amorphous ternary oxide containing indium and zinc in a mole ratio of 5 to 1, O atom (bonded to 4 In; 3.95 Å from the defect) at an O vacancy (charge +2; the missing O was bonded to 4 In; nearest metals In at 2.4 Å, In at 2.4 Å, In at 2.6 Å, In at 2.7 Å and In at 3.6 Å) / LAK on r2SCAN geometries (remark: such values missed their lab check; a learned potential made the glass) / electric quadrupole coupling constant C_Q of the O-17 nucleus 2.36 MHz
4H-SiC, vacancy–As defect pair (Vac_{Si}–As_{Si}), h and k Si sites, moment 2 μB for q = +1 and 3 μB for q = 0, metastable structure for q = +1 / DFT (r2SCAN) (remark: the same atoms are lower as another defect; may be a broken-symmetry spin state; the spin is unsure) / mass-weighted lattice relaxation ΔQ between the +1 and 0 charge states 0.77 amu^½ Å / maximum ionic displacement between the +1 and 0 charge states 0.10 angstrom
wurtzite GaN with Ca on 8.33% of the cation sites and Zr on 8.33% of the cation sites, (0001) film at +2% biaxial strain, one quasi-random Ga40Ca4Zr4N48 cell, lowest unconstrained path found for polarization reversal in 48 formula units / r2SCAN+rVV10 (remark: not checked against measurements) / ferroelectric switching energy barrier 81.9 meV per formula unit
zircon-type HfSiO₄, Hf-site Sn (Sn_{Hf}), charge -1, spin 1/2, about D2d symmetry, nucleus: O with 1 Si at 1.61 Å, 1 Hf at 2.08 Å and 1 Sn at 2.39 Å, 2.39 Å from the atom with the most spin, mean of 4 alike / hybrid DFT (HSE06) (remark: this charge is never the stable one) / principal component of A(¹⁷O) with the smallest absolute value -20.8 MHz / intermediate-magnitude principal value of the ¹⁷O hyperfine tensor -20.9 MHz / principal component of A(¹⁷O) with the largest absolute value -40.0 MHz / core-polarisation term of the isotropic ¹⁷O HFCC 4.68 MHz
fluorine interstitial (F_i) in a-In-Ga-Zn-O with In:Ga:Zn = 1:4:1, site where it relaxes to a fluoride ion in the -1 charge state, F coordinated to Ga (1.83 Å) and Zn (2.46 Å), Fermi level at the CBM, relative to ½F₂ / hybrid DFT (HSE06) (remark: a learned potential made the glass; not checked against measurements; one site in one model) / formation energy in charge state -1 -3.94 eV
Mo5 Si3 [I4/mcm], structure type W₅Si₃, shear plane (010), shear direction [001], other σij = 0 / DFT (PBEsol) / shear component of the Cauchy stress at an imposed shear strain of 21% 16.7 GPa / shear component of the Cauchy stress at an imposed shear strain of 24.5% 16.8 GPa / shear component of the Cauchy stress at an imposed shear strain of 28% 16.5 GPa / shear component of the Cauchy stress at an imposed shear strain of 31.5% 14.0 GPa
Si, vanadium in an interstitial position adjacent to a substitutional Au atom, charge +2, spin 1, about C2v symmetry, nucleus: Si with 4 Si at 2.35 to 2.42 Å and 1 V at 2.77 Å, 2.77 Å from the atom with the most spin, mean of 4 alike / PBEsol on HSE06 geometries / integrated spin magnetization in the atom's Voronoi volume 0.055 electrons
a free-standing (011) film of 8 cation layers cut from polar orthorhombic (Pca21) Hf0.5Zr0.5O2, polar axis c, Hf and Zr in alternate planes, 1×2 cell, with 1 × (F⁻ added on the positive face and O replaced by F on the negative face) per 75 Å² cell / r2SCAN on r2SCAN+rVV10 geometries (remark: not checked against measurements; includes the effect of the field from its faces' net charge; the bare film is only metastable) / formation energy per surface charge pair from the bare film and HF, with H₂O as byproduct (negative values are favorable) -4.571 eV
alpha-Al2O3 [R-3c], Hf on Al's site next to a vacancy of O, charge -3 / DFT (r2SCAN) / Bader partial charge q on one aluminum atom lying 2.9 Å from the defect center 2.50 e / Bader partial charge q on one oxygen atom lying 3.0 Å from the defect center -1.70 e / Bader partial charge q on one oxygen atom lying 3.1 Å from the defect center -1.63 e / Bader partial charge q on one oxygen atom lying 3.2 Å from the defect center -1.71 e / Bader partial charge q on one oxygen atom lying 3.3 Å from the defect center -1.67 e / avg. Bader charge (3 O sites, 3.5 Å from defect center) -1.69 e
amorphous ternary oxide containing indium and gallium in a mole ratio of 2 to 1, H atom (of a hydroxyl; nearest O at 0.972 and 2.20 Å; its O has In at 2.12 Å (which has 6 O), Ga at 2.17 Å (6 O), In at 2.52 Å (4 O)) at interstitial H (charge -1; as a hydroxyl; nearest metals In at 2.5 Å, Ga at 2.7 Å, In at 2.8 Å, In at 2.8 Å and Ga at 2.9 Å) / DFT (r2SCAN) (remark: such values missed their lab check, which had only other elements; a learned potential made the glass; it may ionize in a larger cell; metals trap two of the electrons, and in HSE06 such forms are almost never as stable as charge +1; includes a lasting rearrangement of the glass) / nuclear quadrupole coupling constant C_Q of ²H 0.280 MHz / electric field gradient asymmetry parameter 0.03
rupture of the Si–O linkage of Si(OSiH₃)(OH)F-OSiH₃ (a molecular model of SiO₂) in water on attack by HO₂⁻ (whose O–O linkage stays intact), 3 added explicit waters, c(etchant) = 1 mol/L, along the associative path / LC-ωPBE-D3(BJ)/SMD//B3LYP-D4 (remark: this method missed its lab check) / ΔG‡ at 25 °C (maximum rise in G from the reactants or any prior minimum) 70.4 kJ mol⁻¹ / per-bond log10 TST rate (rate in s⁻¹) for 1 M etchant at T = 25 °C 0.5
C1 W1 [P6̄m2], S in an interstitial position (Sᵢ), ground-state site, kick-out geometry with S on the C site, S neighbors: 6 W and 9 C, matrix C shifted off-lattice / DFT (r2SCAN) / S LVM energy (lowest of 3 modes, fixed host) 57 meV / second-lowest of the three local vibrational mode energies of S (host atoms fixed) 59 meV / highest vibrational mode energy ħω of S (host atoms fixed) 60 meV